Calculated properties

With r2SCAN meta-GGA, we obtain for Cl incorporated on the S sublattice in CsHS (space group #87) (1 in 8) a substitution energy of 1.01 eV.